Simulation summary

* gas-phase reaction Al(CH3)Cl2 → AlCl + CH3Cl: CCSD(T)//PBE0-D3(BJ) (remark: not checked against measurements) enthalpy of reaction at 298 K 291.3 kJ/mol
* NH<sub>2</sub>- and NH-covered beta-phase Si<sub>3</sub>N<sub>4</sub>(10-10) (4.5 and 4.5 per nm², respectively), Hf atom (in C6H18HfN3; bonded to 3 N, and to 2 N of the surface) of the adsorbed product of the step N-H* + Hf(NMe2)4 → N-Hf(NMe2)3* + HNMe2, areal coverage of 0.76 per square nanometer: r2SCAN on r2SCAN+rVV10 geometries (remark: the product may have lower forms) net Bader charge of the hafnium atom in the ground state 2.40 e, QTAIM charge of Hf in the presence of the core hole, including the hole's charge 2.41 e, Bader electron gain ΔN of the adsorbate in response to core ionization (overestimates the transferred charge) 0.29
* gaseous Nb(vinyl)Cl4⁻, doublet, anion of: tetrachloro(vinyl)niobium: ωB97X-D3(BJ) widest angle at niobium between two Nb–Cl bonds 178 deg
* a-Ga-Zn-O (cation ratio Ga:Zn = 1:1), Zn atom (neighbours O at 1.99, 2.00, 2.02, 2.26 and 2.35 Å; nearest metal Ga at 2.87 Å; 4.2 Å from the defect) at an O vacancy (charge +1; the missing O was bonded to 1 Ga and 2 Zn; nearest metals Ga at 1.5 Å, Zn at 2.1 Å, Zn at 2.2 Å, Ga at 2.9 Å and Ga at 3.2 Å): LAK on r2SCAN geometries (remark: not checked against measurements; a learned potential made the glass; the isotropic part lacks core polarization; this form is never the stable one in HSE06) A<sub>iso</sub>(⁶⁷Zn) 9.8 MHz, smallest-magnitude principal component of the zinc-67 hyperfine interaction 9.3 MHz, principal value of A(⁶⁷Zn) with the second-largest magnitude 9.6 MHz, ⁶⁷Zn hyperfine tensor eigenvalue of greatest magnitude 10.6 MHz
* Ru(0001) with one fcc-bound H atom per top-layer Ru atom, Al atom (bonded to 3 Cl, and to Ru of the surface) of intact adsorbed AlCl3, areal coverage of 0.99 per square nanometer: RPBE ΔSCF on r2SCAN+rVV10 geometries (remark: its lab check passed, but had no case like this; its calibration, in a metal, may not carry over) binding energy of the Al 2p3/2 photoemission line (zero at the Fermi level, calibrated using one measured line) 73.60 eV
* 4H-SiC [P63mc], interstitial C next to interstitial C, 4H polytype, charge +1, spin 1/2, about Cs symmetry, nucleus: C with 1 C at 1.43 Å and 3 Si at 1.83 to 1.86 Å, 2.38 Å from the atom with the most spin: DD-PBE0 on HSE06 geometries ¹³C isotropic hyperfine parameter a<sub>iso</sub> 8.04 MHz, ¹³C anisotropic hyperfine parameter b (A∥ = a + 2b) 9.75 MHz, net unpaired spin inside the atomic Voronoi polyhedron 0.080 electrons
* a-In–Ga–Zn–O with cation ratio In:Ga:Zn = 1:1:2, O atom (neighbours Ga at 1.92 Å (which has 4 O), Zn at 1.97 Å (4 O), Zn at 1.99 Å (4 O), Zn at 2.05 Å (4 O); 2.48 Å from the defect) at an O vacancy (charge +2; the missing O was bonded to 1 In and 3 Zn; nearest metals Zn at 2.0 Å, Zn at 2.0 Å, Zn at 2.3 Å, In at 2.4 Å and In at 3.3 Å): LAK ΔSCF on r2SCAN geometries (remark: not checked against measurements; a learned potential made the glass; includes a lasting rearrangement of the glass; without the cell's charged background, about 0.2 eV higher per unit of positive charge) O 1s core-level binding energy shift relative to the O average in the defect-free film 0.88 eV
* freestanding (011)-oriented monoclinic HfO<sub>2</sub> (P21/c) thin film with a thickness of 8 cation layers, clean surface: r2SCAN+rVV10 (remark: not checked against measurements) effective coordination number in cation layer 1 from the surface, averaged over both faces 5.3, effective coordination number in cation layer 2 from the surface, averaged over both faces 6.4, effective coordination number in cation layer 3 from the surface, averaged over both faces 6.8, effective coordination number in cation layer 4 from the surface, averaged over both faces 6.8
* gaseous Ta(HCOO)F4: ωB97X-D3(BJ) net dipole moment 2.43 D
* the aqueous cleavage of the Sn-O bond of Sn(OH)3-OSn(OH)3 (a cluster model of SnO2) by OH⁻, 4 further explicit waters, etchant at 1 mol/L, hydrolysis: r2SCAN-D4/SMD//B3LYP-D4 (remark: this method missed its lab check; includes the metal's uptake of water; the metal may hold too few waters; forms with a further bridge, which can be much lower, were left out) free energy of the pre-reaction complex with respect to the isolated reactants at 25 °C -139.9 kJ/mol, free energy barrier to Sn–O bond breaking measured from the isolated reactants at 25 °C -99.4 kJ/mol, Gibbs free energy of the product complex relative to the separated reactants at 25 °C -110.1 kJ/mol
* reaction Al(CH3CH(CH2)CH3)3I* → Al(CH3CH(CH2)CH3)2I* + CH3CH(CH2)CH3* on Al-terminated θ-CuAl2(001): r2SCAN+rVV10//rev-vdW-DF2 (remark: the same calculation in rev-vdW-DF2 missed its lab check; only an estimate, as no saddle converged) barrier height from the adsorbed reactant to the transition state 0.40 eV
* BaGaGe [P63/mmc], r2SCAN structure: r2SCAN+SOC + Boltzmann transport with a constant mean free path (remark: not checked against measurements) three-axis-averaged transverse orbital Δρ/ρ(0) at Bℓ = 100 T nm (ℓ the mean free path) 3.4 %, three-axis-averaged transverse orbital Δρ/ρ(0) at Bℓ = 1000 T nm (ℓ the mean free path) 78 %, relative resistivity change from orbital motion in a longitudinal magnetic field, averaged over three axes at Bℓ = 100 T nm 0.16 %, relative resistivity change from orbital motion in a longitudinal magnetic field, averaged over three axes at Bℓ = 1000 T nm 2.9 %